| Compound | Symmetry | Method | Result |
|---|---|---|---|
| CCsP2Ta2 | P4/mmm, No. 123 | PBE | ρ_calc 6.84 g cm⁻³; decomposition energy ΔEd (compound minus competing phases) 335 meV per atom; cohesive energy per atom 5.63 eV atom⁻¹; electronic DOS g(EF) 0.84 per eV per atom |
| S in Al41Ga2In5N48 | - | r²SCAN (Freysoldt) | depth of the (+/−) charge transition level -0.260 eV; E_opt 0.681 eV |